First-principles data

compound & system & functional & remark & E(+2/0) − E$_V$, with E$_V$ of amorphous In$_2$O$_3$ [eV] \\
\hline
V_O with 2 N substituting for 2 adjacent O, near the amorphous HfO$_2$/amorphous In$_2$O$_3$ interface & 1.3 Å into the amorphous In2O3 from interface 1 & TASK & one site in one model; the glass itself may hold the carrier; the same calculation in HSE06 missed its lab check & 1.57 \\